{"formula": "SrMgAu2In2 intermetallic", "sg": "P-3m1, trigonal", "xc": "r2SCAN+SOC", "cell volume per atom [Å^3/atom]": 24.1}
{"formula": "1T-VSe2", "sg": "P-3m1, trigonal", "xc": "SCAN", "net magnetic moment μ [μ_B/atom]": 0.35}
{"formula": "Ba5Bi2OSe", "sg": "P4/mmm", "xc": "DFT-PBEsol", "formation energy [eV atom⁻¹]": -1.58}
{"formula": "HgPd2Cu3 intermetallic", "sg": "P-3m1, trigonal", "xc": "vdW-DF-cx", "remark": "doubtful: it includes the strain energy of another functional's geometry", "formation energy referenced to the Pm-3m phases of PdCu and HgCu [meV/atom]": -43.77}
{"formula": "ordered Ga0.25Al0.75P0.5Sb0.5", "sg": "R3m, rhombohedral", "xc": "PBEsol+D3", "cell volume per atom [Å^3/atom]": 24.5}
{"formula": "ordered CdSe0.6Te0.4", "sg": "Imm2, orthorhombic", "case": "-1.6% biaxial strain in the (010) plane", "xc": "DFT-HSE06", "cell volume per atom [Å^3/atom]": 30.9}
{"formula": "KSeBiS", "sg": "Cm, monoclinic", "xc": "DFT (LDA)", "largest normal-mode wavenumber at the simulation cell's Brillouin-zone center [cm⁻¹]": 331.8}
{"formula": "Cs2KI3", "sg": "P-3m1", "xc": "DFT-r2SCAN", "directional harmonic mean hole mass ⟨1/mh*⟩⁻¹ [m_e]": 1.504}